Calculated properties

r2SCAN+U predicts that Ba₂ClCrO₃ (P4/nmm) has a hole effective mass mh* in the (001) plane of 2.8 m_0.

r2SCAN+rVV10 predicts that BrCl₃Pd (P1) has an effective mass of holes in the [011] direction of 2.0 m_0, a hole effective mass at 5° from the a* axis of 6.7 m_0 and a hole mass 9° off [011̄] of 33 m_0.

r²SCAN gives monticellite (CaMgSiO4) (Pnma) a hole effective mass along [100] of 3.7 m_0, a b-axis hole effective mass of 4.7 m_0 and an effective mass of holes in the c direction of 8.9 m_0.

r²SCAN predicts that KO₁₂P₄Pr (C2/c) has an effective mass of holes in the c direction of 2.3 m_0.